First-principles data

Cl at the Σ3 (111)[1-10] symmetric tilt grain boundary in fcc Rh, most stable site, one solute atom per 0.75 nm² by r²SCAN → minimum Cl-Rh distance from the solute 2.35 Å, Bader charge of the Cl solute -0.40 e, Voronoi volume of the Cl solute 14.2 Å³